First-principles data

Within RPBE//rev-vdW-DF2, CH3NCH2(ads) → CH3NCH(ads) + H(ads) on CoAl(110) with mixed Al/Co termination (remark: not checked against measurements) is found to have a reaction energy (each species adsorbed separately) of -0.54 eV.

the reaction CH3N* → CH3* + N* on Al-terminated θ-CuAl2(001) was studied in optB88-vdW//rev-vdW-DF2 (remark: not checked against measurements), where its reaction energy (each species adsorbed separately) equals -0.23 eV.

Within rev-vdW-DF2//r²SCAN+rVV10, the reaction Hf(NMe2)4 → C8H23HfN4* + H* (by C-H scission; Hf(NMe2)4 = tetrakis(dimethylamido)hafnium) at a full inhibitor layer of butanal (bound by butanal → C4H7O* + ½ H2; 4.0 per nm²) on bare W(110) (1.48 nm² cell) (remark: not checked against measurements; a product has no bond to the surface, and might desorb) is found to have a reaction energy (from the separated reactants to the adsorbed products) of 0.08 eV.

The reaction Ru(tmm)(CO)3 → Ru(tmm)(CO)2* + CO* (Ru(tmm)(CO)3 = tricarbonyl(trimethylenemethane)ruthenium) at a full inhibitor layer of benzotriazole (bound by benzotriazole → C6H5N3*; 1.9 per nm²) on Ru(0001) (clean surface) (1.57 nm² surface unit cell) was studied in rev-vdW-DF2//r²SCAN+rVV10 (remark: not checked against measurements; the inhibitors move aside, over an unknown barrier), where its reaction energy (from the separated reactants to the adsorbed products) equals -2.13 eV.